Computed values

AgIn3 in P-6m2, (11-20) surface, 9.7 Å film / AM05 (remark: doubtful) / density of states within about 0.2 eV of the Fermi level 0.307 states/eV per atom
Al$_4$GaIn$_2$P$_7$ in Cm, silicon incorporated on the aluminum sublattice (site 4 of 4), 1 in 8 / HSE06 / theoretical widest gap near the Fermi level 1.986 eV / theoretical gap between filled and empty levels 0.000 eV
V$_2$Ta$_5$C$_7$ in R$\bar{3}$m, tungsten incorporated on the tantalum sublattice (site 3 of 3), 20% W / r2SCAN / lattice constant a 3.096 Å / lattice constant c 52.69 Å / mean distance from the doped site to its 6 nearest neighbours 2.172 Å / change in volume per atom -1.111 %
Zn$_3$FeSc$_4$ in P4/mmm, (1 1 0) surface plane, 11.3 Å film / HSE06 / magnetic moment 0.07 μB/atom
zirconium titanate in Pmc2$_1$ / PET-OMat-S+D3(BJ) (machine-learned potential) / volume 12.8 Å³/atom
BiLaO$_4$ in P2$_1$/c / DD-r²SCANH (remark: doubtful) / theoretical widest gap near the Fermi level 2.680 eV
La2Rh4ZnGe3 in P-4m2 / HSE06 / density of states within about 0.4 eV of the Fermi level 0.478 states/eV per atom
B2 RhAl in Pm-3m, Co substituting for Rh, 1 in 16 / PET-OMat-S (machine-learned potential) / substitution energy 1.10 eV
BaSr2Sc2O6 in I4/mmm, (101) surface, 8.0 Å film / r2SCAN / theoretical smallest direct gap 3.281 eV
SrHf29Si18 in Cm / r2SCAN / lattice constant a 13.56 Å / lattice constant b 13.72 Å / lattice constant c 9.610 Å
YRuP in P-62m, Au substituting for Ru, 1 in 9 / LDA (remark: doubtful: it includes the strain energy of another functional's geometry) / substitution energy 0.76 eV
Bi$_2$ZnF$_8$ in C2/m, (0 1 0) surface plane, 3.7 Å film / HSE06 / theoretical smallest direct gap 5.514 eV
Zr$_7$Hf$_2$ in P$\bar{6}$2m / r²SCAN+SOC / density of states within about 0.2 eV of the Fermi level 1.022 states/eV per atom
Sc14HfTi in Amm2 / r²SCAN+SOC / density of states within about 0.4 eV of the Fermi level 1.547 states/eV per atom
Ti5Te8 in C2/m, neutral Ti interstitial, 26-atom cell, Te-rich / PBEsol / formation energy 1.23 eV
Bi$_3$Te$_4$ in Cmmm / PBEsol / density of states within about 0.4 eV of the Fermi level 0.387 states/eV per atom